Simulation summary

| crystal | symmetry | theory | formation energy [eV per atom] | experimental value |
|---|---|---|---|---|
| cubic SnTiSrBaO6 | F-43m | r2SCAN+rVV10 | -3.0 | - |
| rhombohedral LaBN2 | R-3m | r²SCAN | -1.5 | - |
| tetragonal Cu2PdMg6 | I4/mmm | r²SCAN | -0.2 | - |
| LiBe2B2 | I41/amd | PBEsol | 0.2 | - |
| rhombohedral cesium germanium chloride | - | HSE06 | -1.4 | - |
| RhSn | P21/c | r²SCAN | -0.4 | - |
| tetragonal In3BaGe | I4mm | r²SCAN | -0.4 | - |
| tetragonal AlTlO2 | I-42d | r²SCAN | -2.3 | - |
| orthorhombic RhCaH7 | Imm2 | r²SCAN | -0.3 | - |
| hexagonal cadmium hydroxide | - | r2SCAN+rVV10 | -1.2 | formation enthalpy = -560.7 kJ/mol, or -1.162 eV/atom (298.15 K, precipitated) |
| Cr4NbN5 | P-6m2 | r²SCAN | -0.9 | - |
| orthorhombic NiK2S2 | Ibam | r2SCANh | -1.1 | - |
| tetragonal InPd5Ge | P4/mmm | r²SCAN | -0.5 | - |
| orthorhombic CaLiP | Pnma | HSE06+D3 | -1.3 | - |
| LaNiIrH2 | P-6m2 | r²SCAN | -0.4 | - |
| cubic CoYbH3 | Pm-3m | r²SCAN | -0.5 | - |
| cubic NbAg3Te4 | P-43m | r2SCAN+rVV10 | -0.3 | - |
| V2H | Pn-3m | r²SCAN | 0.1 | - |
| AgMgO2 | P63/mmc | r²SCAN | -1.4 | - |
| orthorhombic KBrCl2 | Pbca | r2SCAN+rVV10 | -1.3 | - |
| orthorhombic NaMoO6As | Pca21 | r²SCAN | -1.8 | - |
| Y2Se2S | Cmcm | r2SCAN+rVV10 | -2.3 | - |
| tetragonal Ta8Hf | I4/mmm | r²SCAN | 0.0 | - |
| cubic OsTcZr2 | Fm-3m | r²SCAN | -0.6 | - |